Computed values

- Nb$_{3}$Te$_{4}$S$_{2}$ (space group No. 12): r2SCAN+rVV10 density 6.35 g/cc, decomposition energy ΔE$_{d}$ (compound minus competing phases) 58 meV per atom, E$_{coh}$ per atom 4.81 eV per atom, Fermi-level density of states 0.30 per eV per atom